With rev-vdW-DF2, we obtain for BCl3 on clean TaC(100) (coverage 0.78 per nm², intact) a length of the shortest adsorbate-to-surface Cl-Ta bond of 2.55 angstrom.